First-principles data

[r²SCAN+SOC] tetragonal BaIrGe(100) [P4/nmm], t_film = 10.5 Å: density of states within about 0.2 eV of the Fermi level = 0.552 states/eV per atom
[rVV10] VSnPt2Se8 [C2/m], sheet, 1 layer: energy of formation = -0.24 eV per atom
[HSE12s] Ir2Pt [Cmcm], (001) surface, 9.6 Å film (remark: doubtful: it includes the strain energy of another functional's geometry): surface energy = 2.94 J/m²
[DFT-r2SCAN] trigonal Pb6Se5Te(10-10) [P-3m1], t_film = 3.8 Å: calculated smallest direct gap = 1.058 eV
[BLYP] D019 WIr3 [P63/mmc], Sn substituting for W, 1 in 6: density of states within about 0.4 eV of the Fermi level = 0.509 states/eV per atom
[DFT-HSE06] orthorhombic AlIn2Ga3As2Sb4 [C222] (remark: doubtful: the cell and its end members may not have kept one structure): energy of mixing from In3Ga3As2Sb4 and Al3Ga3As2Sb4 in the C222 structure = 8.853 meV/atom
[PET-OMat-S (machine-learned potential)] tetragonal TiNi4Cu3 [I4/mmm] (remark: without LO-TO splitting): top optical phonon = 276 cm⁻¹
[SCAN+rVV10] monoclinic Ba4SrCaO6 [C2/m]: volume = 19.1 Å³ per atom